Calculated properties

[HSE12] L12 Fe3Ga (Pm-3m, No. 221), Fe-site Zn (Zn_Fe), 1 in 24: density of states within about 0.4 eV of the Fermi level = 0.294 states/eV per atom, spin polarisation near the Fermi level = -12.38 %, net spin moment of the cell = 65.06 μB, largest spin moment on one atom = 3.141 μB
[DFT (PBEsol)] Ru5Co3Ge2Si6 (P4mm): density of states within about 0.4 eV of the Fermi level = 0.404 states/eV per atom, spin polarisation near the Fermi level = -12.71 %, largest spin moment on one atom = 0.525 μB
[HSE06 hybrid DFT] Ca2Ir5B4 (Fmmm, No. 69): density of states within about 0.4 eV of the Fermi level = 0.240 states/eV per atom
[DFT (PBEsol)] SrPt3Si2 (P6/mmm, No. 191), Si-site Sb (Sb_Si), 5.56% Sb: density of states within about 0.4 eV of the Fermi level = 0.495 states/eV per atom